MgCd3Te4 [I-42m], (001) surface | r2SCAN+rVV10 | surface energy σ: 0.45 J/m^2
Hg$_{3}$Ca$_{4}$Sb [Im-3m], (111) facet | r2SCAN | surface energy σ: 0.70 J/m^2
Ni$_{6}$TaZr [P-6m2], (10-10) facet, spin-restricted | r2SCAN | surface energy σ: 2.33 J/m^2
GaV$_{3}$O [Cmcm], (131) facet | r2SCAN | surface energy σ: 1.71 J/m^2
LuTb [P-6m2], (10-12) facet | r2SCAN | surface energy σ: 1.15 J/m^2
ZnTi$_{4}$C$_{3}$ [P6$_{3}$/mmc], (10-10) facet | r2SCAN | surface energy σ: 1.98 J/m^2
NbRuSr$_{2}$O$_{6}$ [P2$_{1}$/c], (100) facet | r2SCAN (remark: perhaps lowered by a distortion) | surface energy σ: 1.43 J/m^2
ZnBe2Se3 [Cc], (33-1) surface | r2SCAN+rVV10 | surface energy σ: 0.65 J/m^2